{"formula": "K5Sr2As3", "sg": "I4/mmm, no. 139", "xc": "DFT-PBEsol", "second-order elastic constant C33 [GPa]": 32.11, "second-order elastic constant C44 [GPa]": 11.60}
{"formula": "HfZr2CN2", "sg": "P3m1, no. 156", "xc": "DFT-PBEsol", "second-order elastic constant C33 [GPa]": 458.7, "second-order elastic constant C44 [GPa]": 197.7, "Poisson's ratio from the Hill-averaged bulk and shear moduli": 0.227}
{"formula": "Sn3Ge2Si", "sg": "P3m1", "xc": "DFT-PBEsol", "second-order elastic constant C33 [GPa]": 104.3, "second-order elastic constant C44 [GPa]": 26.09, "Poisson's ratio from the Hill-averaged bulk and shear moduli": 0.278, "Vickers hardness HV from an empirical formula [GPa]": 4.147, "longitudinal acoustic velocity (polycrystalline average) [km s⁻¹]": 4.134, "transverse elastic wave velocity in the polycrystal [km s⁻¹]": 2.293}
{"formula": "TaRu2Al", "sg": "P4/mmm, no. 123", "xc": "DFT-PBE", "second-order elastic constant C33 [GPa]": 417.8, "second-order elastic constant C44 [GPa]": 108.5}
{"formula": "InGaSSe", "sg": "R3m", "xc": "PBE+D3", "second-order elastic constant C33 [GPa]": 34.11, "second-order elastic constant C44 [GPa]": 10.59, "Poisson's ratio from the Hill-averaged bulk and shear moduli": 0.251}
{"formula": "ordered Ta0.5Nb0.5As0.5P0.5", "sg": "P3m1, no. 156", "xc": "DFT-PBE", "second-order elastic constant C33 [GPa]": 373.2, "second-order elastic constant C44 [GPa]": 180.6, "Poisson's ratio from the Hill-averaged bulk and shear moduli": 0.241, "longitudinal acoustic velocity (polycrystalline average) [km s⁻¹]": 5.921, "transverse elastic wave velocity in the polycrystal [km s⁻¹]": 3.460, "Debye temperature from elastic wave velocities [K]": 446.1}
{"formula": "Mg2PCl", "sg": "P-6m2, no. 187", "xc": "DFT-PBEsol", "second-order elastic constant C33 [GPa]": 135.9, "second-order elastic constant C44 [GPa]": 26.98, "Poisson's ratio from the Hill-averaged bulk and shear moduli": 0.337, "longitudinal acoustic velocity (polycrystalline average) [km s⁻¹]": 5.947, "transverse elastic wave velocity in the polycrystal [km s⁻¹]": 2.950, "Debye temperature from elastic wave velocities [K]": 349.4}
{"formula": "MgCdZnO3", "sg": "P3m1, no. 156", "xc": "DFT-PBE", "second-order elastic constant C33 [GPa]": 263.7, "second-order elastic constant C44 [GPa]": 51.39}
{"formula": "Li2Mg3As2Se", "sg": "P4/mmm, no. 123", "xc": "DFT-PBEsol", "second-order elastic constant C33 [GPa]": 100.5, "second-order elastic constant C44 [GPa]": 23.86}
{"formula": "AuCu3", "sg": "P-6m2, no. 187", "xc": "DFT-PBEsol", "second-order elastic constant C33 [GPa]": 248.5, "second-order elastic constant C44 [GPa]": 40.73}
{"formula": "NiCuAl3", "sg": "P3m1, no. 156", "xc": "DFT-PBEsol", "second-order elastic constant C33 [GPa]": 292.3, "second-order elastic constant C44 [GPa]": 86.82}
{"formula": "ZrCuSn2", "sg": "P4/nmm", "xc": "DFT-PBEsol", "second-order elastic constant C33 [GPa]": 147.5, "second-order elastic constant C44 [GPa]": 50.20, "Poisson's ratio from the Hill-averaged bulk and shear moduli": 0.296, "longitudinal acoustic velocity (polycrystalline average) [km s⁻¹]": 4.536, "transverse elastic wave velocity in the polycrystal [km s⁻¹]": 2.443, "Debye temperature from elastic wave velocities [K]": 301.4}
{"formula": "ZnAlGaSe4", "sg": "I-4, no. 82", "xc": "DFT (r2SCAN)", "second-order elastic constant C33 [GPa]": 70.76, "second-order elastic constant C44 [GPa]": 38.29, "highest Γ-point phonon frequency of the simulation cell [cm^-1]": 367.1, "ΔE_mix vs. I-4 ZnAl2Se4 and I-4 ZnGa2Se4 [meV/atom]": 1.318, "Poisson's ratio from the Hill-averaged bulk and shear moduli": 0.245, "longitudinal acoustic velocity (polycrystalline average) [km s⁻¹]": 4.155}
{"formula": "Sc2Ge2Se3S2", "sg": "P-3m1, no. 164", "xc": "rVV10", "second-order elastic constant C33 [GPa]": 63.93, "second-order elastic constant C44 [GPa]": 15.94, "highest Γ-point phonon frequency of the simulation cell [cm^-1]": 286.7}
{"formula": "Al5GaN4P2", "sg": "P31m", "xc": "DFT-PBEsol", "second-order elastic constant C33 [GPa]": 268.7, "second-order elastic constant C44 [GPa]": 64.01, "highest Γ-point phonon frequency of the simulation cell [cm^-1]": 722.7, "Poisson's ratio from the Hill-averaged bulk and shear moduli": 0.274, "Vickers hardness HV from an empirical formula [GPa]": 11.19, "longitudinal acoustic velocity (polycrystalline average) [km s⁻¹]": 8.459}
{"formula": "InAg3O2", "sg": "R-3m, no. 166", "xc": "DFT-PBEsol", "second-order elastic constant C33 [GPa]": 102.2, "second-order elastic constant C44 [GPa]": 0.72}